DFT results

formula & symmetry & functional & theoretical energy gap [eV] \\
\hline
CuAlTeS & Cc, monoclinic & hybrid DFT (HSE06) & 2.5 \\